When Ga27As25N2 (No. 1) is calculated with HSE06 hybrid DFT, the computed energy band gap is 0.8 eV.
When orthorhombic Sr2Si is calculated with HSE06 hybrid DFT, the computed energy band gap is 0.8 eV.
We ran r2SCAN meta-GGA on iron cobalt gallium silicide (Fe4Co8GaSi3) (No. 166) and found that its computed energy band gap is 0.0 eV.
We ran HSE06 hybrid DFT on the Tm-Au-Bi compound Tm3Au3Bi4 (No. 220) (remark: 4f levels left out) and found that its computed energy band gap is 0.6 eV.